{"formula": "InPd15Sc4", "sg": "P4/mmm, no. 123", "xc": "r2SCAN meta-GGA", "ratio of absorption cross-section to particle volume for a small sphere suspended in water at wavelengths of 400 to 700 nm [μm²/μm³]": 9.8, "ratio of absorption cross-section to particle volume for a small sphere suspended in water at wavelengths of 700 to 1350 nm [μm²/μm³]": 5.9}
{"formula": "ZnPd2Sr2", "sg": "Immm, no. 71", "xc": "r2SCAN meta-GGA", "ratio of absorption cross-section to particle volume for a small sphere suspended in water at wavelengths of 400 to 700 nm [μm²/μm³]": 30, "ratio of absorption cross-section to particle volume for a small sphere suspended in water at wavelengths of 700 to 1350 nm [μm²/μm³]": 8.2}
{"formula": "Ti4GaAsN2", "sg": "P-6m2", "xc": "r2SCAN meta-GGA", "ratio of absorption cross-section to particle volume for a small sphere suspended in water at wavelengths of 400 to 700 nm [μm²/μm³]": 14, "ratio of absorption cross-section to particle volume for a small sphere suspended in water at wavelengths of 700 to 1350 nm [μm²/μm³]": 5.2}
{"formula": "GaPd2Y", "sg": "P63/mmc, no. 194", "xc": "r2SCAN meta-GGA", "ratio of absorption cross-section to particle volume for a small sphere suspended in water at wavelengths of 400 to 700 nm [μm²/μm³]": 28, "ratio of absorption cross-section to particle volume for a small sphere suspended in water at wavelengths of 700 to 1350 nm [μm²/μm³]": 4.5}
{"formula": "In2Mg2SrBa", "sg": "P-3m1, no. 164", "xc": "r2SCAN meta-GGA", "ratio of absorption cross-section to particle volume for a small sphere suspended in water at wavelengths of 400 to 700 nm [μm²/μm³]": 21, "ratio of absorption cross-section to particle volume for a small sphere suspended in water at wavelengths of 700 to 1350 nm [μm²/μm³]": 6.8}
{"formula": "Zn4Ag3Mg2", "sg": "C2/m, no. 12", "xc": "r2SCAN meta-GGA", "ratio of absorption cross-section to particle volume for a small sphere suspended in water at wavelengths of 400 to 700 nm [μm²/μm³]": 11, "ratio of absorption cross-section to particle volume for a small sphere suspended in water at wavelengths of 700 to 1350 nm [μm²/μm³]": 2.5}
{"formula": "Ca3Cu3Ga8", "sg": "C2/m", "xc": "r2SCAN meta-GGA", "ratio of absorption cross-section to particle volume for a small sphere suspended in water at wavelengths of 400 to 700 nm [μm²/μm³]": 15, "ratio of absorption cross-section to particle volume for a small sphere suspended in water at wavelengths of 700 to 1350 nm [μm²/μm³]": 3.4}
{"formula": "Au10LaCa", "sg": "Pmmm, no. 47", "xc": "r2SCAN meta-GGA", "ratio of absorption cross-section to particle volume for a small sphere suspended in water at wavelengths of 400 to 700 nm [μm²/μm³]": 27, "ratio of absorption cross-section to particle volume for a small sphere suspended in water at wavelengths of 700 to 1350 nm [μm²/μm³]": 5.3}
{"formula": "AlPdTe2", "sg": "R3m, no. 160", "xc": "r2SCAN+rVV10", "ratio of absorption cross-section to particle volume for a small sphere suspended in water at wavelengths of 400 to 700 nm [μm²/μm³]": 11, "ratio of absorption cross-section to particle volume for a small sphere suspended in water at wavelengths of 700 to 1350 nm [μm²/μm³]": 13}
{"formula": "InNiSr", "sg": "Pnma, no. 62", "xc": "r2SCAN meta-GGA", "ratio of absorption cross-section to particle volume for a small sphere suspended in water at wavelengths of 400 to 700 nm [μm²/μm³]": 24, "ratio of absorption cross-section to particle volume for a small sphere suspended in water at wavelengths of 700 to 1350 nm [μm²/μm³]": 6.2}
{"formula": "Ga3AuMg2", "sg": "Pmm2, no. 25", "xc": "r2SCAN meta-GGA", "ratio of absorption cross-section to particle volume for a small sphere suspended in water at wavelengths of 400 to 700 nm [μm²/μm³]": 12, "ratio of absorption cross-section to particle volume for a small sphere suspended in water at wavelengths of 700 to 1350 nm [μm²/μm³]": 2.5}
{"formula": "Cu4PdSb", "sg": "F-43m, no. 216", "xc": "r2SCAN meta-GGA", "ratio of absorption cross-section to particle volume for a small sphere suspended in water at wavelengths of 400 to 700 nm [μm²/μm³]": 18, "ratio of absorption cross-section to particle volume for a small sphere suspended in water at wavelengths of 700 to 1350 nm [μm²/μm³]": 4.6}